Computed values

crystal  space group  method  result
EuBi$_3$O$_4$Br$_4$  No. 99  r²SCAN+rVV10  formation energy -1.65 eV per atom
AcMnO2S  Cmcm  HSE06  calculated least direct gap 3.38 eV; calculated band gap with spin-orbit coupling 3.25 eV